According to r2SCAN, CuNbTe2 (P2_1/m) has a plasma energy of 2.01 eV, a root-mean-square Fermi velocity of 3.21 ×10⁵ m/s, a λ × ρ_0 of 41.4 ×10⁻¹⁶ Ω m², a minimum plasma frequency of 1.40 eV, a maximum Drude plasma frequency of 2.45 eV and a resistivity scaling figure of merit ρλ for the best axis of 28.3 ×10⁻¹⁶ Ω m².
According to r2SCAN, Ca5In3 (I4/mcm) has a plasma energy of 2.45 eV, a root-mean-square Fermi velocity of 3.22 ×10⁵ m/s, a λ × ρ_0 of 29.4 ×10⁻¹⁶ Ω m², a minimum plasma frequency of 2.16 eV, a maximum Drude plasma frequency of 2.95 eV and a resistivity scaling figure of merit ρλ for the best axis of 21.5 ×10⁻¹⁶ Ω m².